Computed values

NaCl-type AlN with 25% Ca and 25% Hf substitution on the cation sublattice, fully relaxed, single Al₂₄Ca₁₂Hf₁₂N₄₈ SQS / r²SCAN+rVV10 / effective coordination number of nitrogen: 4.6 / average length of bonds to N: 2.116 Å
Gd-doped layered hexagonal Al₀.₇₅Sc₀.₂₅N (12.5% of cation sites, layers held flat), fully relaxed, single Al₃₀Sc₁₂Gd₆N₄₈ SQS / r²SCAN+rVV10 / effective coordination number of nitrogen: 4.2 / average length of bonds to N: 2.031 Å
rock salt AlN with B on 12.5% of the cation sites and Y on 12.5% of the cation sites, stress-free, one quasi-random Al36B6Y6N48 cell / r²SCAN+rVV10 / effective coordination number of nitrogen: 3.5 / average length of bonds to N: 1.843 Å
GaN (wurtzite), Mg content 4.17% and Zr content 4.17% of cation sites, fully relaxed, single Ga₄₄Mg₂Zr₂N₄₈ SQS / r²SCAN+rVV10 / effective coordination number of nitrogen: 4.0 / average length of bonds to N: 1.954 Å
layered hexagonal phase of AlN containing zinc at 4.17% and tantalum at 2.08% of the cation sites, constrained to stay flat, fully relaxed, single Al₄₅Zn₂TaN₄₈ SQS / r²SCAN+rVV10 / effective coordination number of nitrogen: 4.6 / average length of bonds to N: 1.950 Å
Mg+Hf co-substituted GaN in the zinc blende structure (cation site fractions: Mg 12.5%, Hf 12.5%), fully relaxed, single Ga₃₆Mg₆Hf₆N₄₈ SQS / r²SCAN+rVV10 / effective coordination number of nitrogen: 3.9 / average length of bonds to N: 1.975 Å
zinc blende Al0.75Sc0.25N with Y on 4.17% of the cation sites, stress-free, one quasi-random Al34Sc12Y2N48 cell / r²SCAN+rVV10 / effective coordination number of nitrogen: 3.8 / average length of bonds to N: 1.944 Å
AlN (wurtzite), Zn content 25% and Mo content 8.33% of cation sites, fully relaxed, single Al₃₂Zn₁₂Mo₄N₄₈ SQS / r²SCAN+rVV10 / effective coordination number of nitrogen: 3.7 / average length of bonds to N: 1.908 Å
wurtzite Al₀.₆₇Sc₀.₃₃N with 50% Ga on the cation sublattice, fully relaxed, single Ga₂₄Sc₁₆Al₈N₄₈ SQS / r²SCAN+rVV10 / effective coordination number of nitrogen: 3.9 / average length of bonds to N: 1.978 Å
Ta/N co-substituted tetragonal HfO₂ of space group P42/nmc, with Ta on 12.5% of cation sites and N on 6.25% of anion sites, fully relaxed, single Hf₂₈Ta₄O₆₀N₄ SQS / r²SCAN+rVV10 (remark: the tetragonal cell is distorted, and is tetragonal only on average) / effective coordination number of nitrogen: 3.3 / average length of bonds to N: 2.070 Å
layer-ordered wurtzite AlN with all dopants in every second basal plane (Mg on 12.5% and Zr on 12.5% of all cation sites), Al₃₆Mg₆Zr₆N₄₈ supercell, zero stress / r²SCAN+rVV10 / effective coordination number of nitrogen: 3.9 / average length of bonds to N: 1.931 Å
Ga-doped layered hexagonal Al₀.₇₅Sc₀.₂₅N (8.33% of cation sites, layers held flat), εxx = εyy = -2% referred to the wurtzite phase's (0001) plane, one SQS realization, Al₃₂Sc₁₂Ga₄N₄₈ / r²SCAN+rVV10 / effective coordination number of nitrogen: 3.1 / average length of bonds to N: 1.828 Å
Ti-doped layered hexagonal Al₀.₆₇Sc₀.₃₃N with charge-compensating cation vacancies (Ti on 6.25%, vacancies on 2.08% of cation sites), layers held flat, fully relaxed, single Al₂₈Sc₁₆Ti₃N₄₈ SQS / r²SCAN+rVV10 / effective coordination number of nitrogen: 4.5 / average length of bonds to N: 2.014 Å
AlN (wurtzite), Zn content 8.33% and Hf content 8.33% of cation sites, (0001) film, in-plane biaxial strain -1%, a single quasi-random Al₄₀Zn₄Hf₄N₄₈ configuration / r²SCAN+rVV10 / effective coordination number of nitrogen: 3.9 / average length of bonds to N: 1.902 Å
wurtzite AlN with Ca on 8.33% of the cation sites and Zr on 8.33% of the cation sites, (0001) film at -3% biaxial strain, one quasi-random Al40Ca4Zr4N48 cell / r²SCAN+rVV10 / effective coordination number of nitrogen: 3.7 / average length of bonds to N: 1.893 Å
Y-doped layered hexagonal Al₀.₆₇Sc₀.₃₃N (8.33% of cation sites, layers held flat), εxx = εyy = +3% referred to the wurtzite phase's (0001) plane, one SQS realization, Al₂₈Sc₁₆Y₄N₄₈ / r²SCAN+rVV10 / effective coordination number of nitrogen: 4.2 / average length of bonds to N: 2.009 Å
wurtzite Ga₀.₇₅Sc₀.₂₅N with 12.5% In on the cation sublattice, fully relaxed, single Ga₃₀Sc₁₂In₆N₄₈ SQS / r²SCAN+rVV10 / effective coordination number of nitrogen: 3.9 / average length of bonds to N: 1.999 Å
Lu-doped layered hexagonal Al₀.₈₃Sc₀.₁₇N (8.33% of cation sites, layers held flat), fully relaxed, single Al₃₆Sc₈Lu₄N₄₈ SQS / r²SCAN+rVV10 / effective coordination number of nitrogen: 4.5 / average length of bonds to N: 2.001 Å
AlN (wurtzite), Ca content 16.7% and Ti content 16.7% of cation sites, (0001) film, in-plane biaxial strain -2%, a single quasi-random Al₃₂Ca₈Ti₈N₄₈ configuration / r²SCAN+rVV10 / effective coordination number of nitrogen: 3.5 / average length of bonds to N: 1.903 Å
wurtzite Al₀.₇₅Sc₀.₂₅N with 50% Ga on the cation sublattice, fully relaxed, single Ga₂₄Sc₁₂Al₁₂N₄₈ SQS / r²SCAN+rVV10 / effective coordination number of nitrogen: 3.9 / average length of bonds to N: 1.960 Å
rock salt Ga0.75Sc0.25N with B on 2.08% of the cation sites, stress-free, one quasi-random Ga35Sc12BN48 cell / r²SCAN+rVV10 / effective coordination number of nitrogen: 5.5 / average length of bonds to N: 2.092 Å
Al₀.₇₅Sc₀.₂₅N in the sodium chloride structure with Be occupying 6.25% of the cation positions and 2.08% of the N positions left vacant to balance the charge, fully relaxed, single Al₃₃Sc₁₂Be₃N₄₇ SQS / r²SCAN+rVV10 / effective coordination number of nitrogen: 5.5 / average length of bonds to N: 2.048 Å
La-doped layered hexagonal Al₀.₇₅Sc₀.₂₅N (2.08% of cation sites, layers held flat), fully relaxed, single Al₃₅Sc₁₂LaN₄₈ SQS / r²SCAN+rVV10 / effective coordination number of nitrogen: 4.5 / average length of bonds to N: 2.001 Å
Y-doped zinc-blende Al₀.₆₇Sc₀.₃₃N (4.17% of cations replaced), fully relaxed, single Al₃₀Sc₁₆Y₂N₄₈ SQS / r²SCAN+rVV10 / effective coordination number of nitrogen: 3.8 / average length of bonds to N: 1.961 Å
AlN (wurtzite), Sr content 25% and Zr content 25% of cation sites, fully relaxed, single Al₂₄Sr₁₂Zr₁₂N₄₈ SQS / r²SCAN+rVV10 / effective coordination number of nitrogen: 2.9 / average length of bonds to N: 1.966 Å
zinc-blende Al₀.₇₅Sc₀.₂₅N doped with 12.5% Ca on the cation sublattice and compensated by 4.17% vacancies on the N sublattice, fully relaxed, single Al₃₀Sc₁₂Ca₆N₄₆ SQS / r²SCAN+rVV10 / effective coordination number of nitrogen: 3.5 / average length of bonds to N: 1.947 Å
wurtzite Al0.75Sc0.25N with Si on 6.25% of the cation sites and compensating vacancies on 2.08% of the cation sites, (0001) film at -2% biaxial strain, one quasi-random Al32Sc12Si3N48 cell / r²SCAN+rVV10 / effective coordination number of nitrogen: 3.6 / average length of bonds to N: 1.896 Å
P21/c-phase HfO₂ with 3.12% of the cation sites taken by Ta and 1.56% of the anion sites taken by N, fully relaxed, single Hf₃₁TaO₆₃N SQS / r²SCAN+rVV10 / effective coordination number of nitrogen: 3.6 / average length of bonds to N: 2.114 Å
GaN (wurtzite), Zn content 16.7% and Ti content 16.7% of cation sites, (0001) film, in-plane biaxial strain -2%, a single quasi-random Ga₃₂Zn₈Ti₈N₄₈ configuration / r²SCAN+rVV10 / effective coordination number of nitrogen: 3.9 / average length of bonds to N: 1.935 Å
wurtzite Al₀.₆₇Sc₀.₃₃N carrying Ca on the cation sublattice at 4.17% site occupancy and O on the anion sublattice at 4.17% site occupancy, fully relaxed, single Al₃₀Sc₁₆Ca₂N₄₆O₂ SQS / r²SCAN+rVV10 / effective coordination number of nitrogen: 3.7 / average length of bonds to N: 1.951 Å / effective coordination number of oxygen: 3.6 / average length of bonds to O: 2.020 Å
wurtzite AlN with Li on 4.17% of the cation sites and Si on 8.33% of the cation sites, stress-free, one quasi-random Al42Si4Li2N48 cell / r²SCAN+rVV10 / effective coordination number of nitrogen: 3.9 / average length of bonds to N: 1.874 Å
layered hexagonal Al₀.₆₇Sc₀.₃₃N (layers constrained to be planar) co-doped with 8.33% Mg on the cation sublattice and 8.33% O on the anion sublattice, fully relaxed, single Al₂₈Sc₁₆Mg₄N₄₄O₄ SQS / r²SCAN+rVV10 / effective coordination number of nitrogen: 4.6 / average length of bonds to N: 2.016 Å / effective coordination number of oxygen: 4.4 / average length of bonds to O: 2.075 Å